## trigonal NiCo<sub>2</sub>Ta<sub>3</sub>Si<sub>3</sub> (P3m1, #156)
PET-OMat-S (machine-learned potential) results
elastic constant C44: 52.86 GPa
Poisson's ratio (Hill average): 0.338
longitudinal speed of sound in a polycrystal: 5.151 km/s
transverse speed of sound in a polycrystal: 2.546 km/s
elastic Debye temperature: 343.7 K

## tetragonal CdSc<sub>6</sub>B<sub>2</sub>Sb (P4/mmm, #123)
PET-OMAD-S (machine-learned potential) results
elastic constant C44: 44.73 GPa

## rhombohedral Be<sub>2</sub>BVO<sub>6</sub> (R3, #146)
PET-OMat-S (machine-learned potential) results
elastic constant C44: 13.23 GPa
Poisson's ratio (Hill average): 0.215

## trigonal AlIrTi (P3m1, #156)
PET-OMat-S (machine-learned potential) results
elastic constant C44: 54.20 GPa
Poisson's ratio (Hill average): 0.301
longitudinal speed of sound in a polycrystal: 4.874 km/s
transverse speed of sound in a polycrystal: 2.603 km/s
elastic Debye temperature: 348.4 K

## rhombohedral SnMn<sub>2</sub>NiO<sub>6</sub> (R3, #146)
MACE-MPA-0 (machine-learned potential) results
remark: not the ground state
elastic constant C44: 71.46 GPa
Poisson's ratio (Hill average): 0.323
longitudinal speed of sound in a polycrystal: 6.828 km/s
transverse speed of sound in a polycrystal: 3.489 km/s
elastic Debye temperature: 522.3 K

## ScSr2NbO6 (P4/mmm)
MACE-MPA-0 (machine-learned potential) results
elastic constant C44: 66.41 GPa

## hexagonal Pb<sub>3</sub>SeTe<sub>2</sub> (P-6m2, #187)
PET-OMat-S (machine-learned potential) results
elastic constant C44: 21.00 GPa

## tetragonal Ni<sub>3</sub>Cu<sub>3</sub>FeMn (P-4m2, #115)
PET-OMat-S (machine-learned potential) results
elastic constant C44: 95.20 GPa
Poisson's ratio (Hill average): 0.318
longitudinal speed of sound in a polycrystal: 5.267 km/s
transverse speed of sound in a polycrystal: 2.719 km/s
elastic Debye temperature: 399.8 K

## cubic Au<sub>4</sub>NBr (P-43m, #215)
r2SCAN+rVV10 results
elastic constant C44: 4.18 GPa
Poisson's ratio (Hill average): 0.480
longitudinal speed of sound in a polycrystal: 2.716 km/s
transverse speed of sound in a polycrystal: 0.535 km/s
elastic Debye temperature: 64.58 K

## CuPt-ordered In<sub>2</sub>PAs
GFN1-xTB (tight binding) results
elastic constant C44: 16.81 GPa
Poisson's ratio (Hill average): 0.355
Vickers hardness (empirical estimate): 2.914 GPa
longitudinal speed of sound in a polycrystal: 4.100 km/s
transverse speed of sound in a polycrystal: 1.943 km/s
elastic Debye temperature: 216.3 K

## trigonal Sn<sub>3</sub>Se<sub>2</sub>Te (P-3m1, #164)
DFT-PBE results
elastic constant C44: 42.82 GPa
Poisson's ratio (Hill average): 0.244
longitudinal speed of sound in a polycrystal: 3.709 km/s
transverse speed of sound in a polycrystal: 2.157 km/s
elastic Debye temperature: 230.7 K

## trigonal GeSi<sub>3</sub>C<sub>4</sub> (P3m1, #156)
PET-OMat-S (machine-learned potential) results
elastic constant C44: 147.2 GPa

## tetragonal Ru<sub>2</sub>PbCaO<sub>6</sub> (P4/mmm, #123)
MACE-MPA-0 (machine-learned potential) results
elastic constant C44: 49.98 GPa
Poisson's ratio (Hill average): 0.379
longitudinal speed of sound in a polycrystal: 5.646 km/s
transverse speed of sound in a polycrystal: 2.495 km/s
elastic Debye temperature: 361.0 K

## rhombohedral GeZrN<sub>2</sub> (R-3m, #166)
SevenNet-l3i5 (machine-learned potential) results
elastic constant C44: 4.48 GPa
Poisson's ratio (Hill average): 0.433
longitudinal speed of sound in a polycrystal: 6.120 km/s
transverse speed of sound in a polycrystal: 2.110 km/s
elastic Debye temperature: 300.1 K

## Bi2CoFeO6 (R3)
MACE-MPA-0 (machine-learned potential) results
elastic constant C44: 33.90 GPa
Poisson's ratio (Hill average): 0.289
longitudinal speed of sound in a polycrystal: 3.864 km/s
transverse speed of sound in a polycrystal: 2.104 km/s
elastic Debye temperature: 297.3 K

## fluorite-type In<sub>2</sub>Au
r2SCAN+D4 results
elastic constant C44: 26.27 GPa
Poisson's ratio (Hill average): 0.357
longitudinal speed of sound in a polycrystal: 3.198 km/s
transverse speed of sound in a polycrystal: 1.507 km/s
elastic Debye temperature: 176.5 K
measured: Debye temperature 187 K (CaF2 type, calorimetric, extrapolated to 0 K)